Calculated properties

Compound & Symmetry & Method & Density [g/cm³] & Energy above competing phases [meV/atom] & Cohesive energy [eV/atom] & lab value \\
\hline
rock-salt YbS & Fm-3m & DFT-r2SCAN & 7.94 & -513 & 4.95 & density = 7.38 g/cm³, cohesive energy = 199.4 kcal/mol (mass spectrometry) \\
Sn2Tc5ReAs12 & No. 36 & r2SCAN+rVV10 & 8.78 & 6 & 4.50 & - \\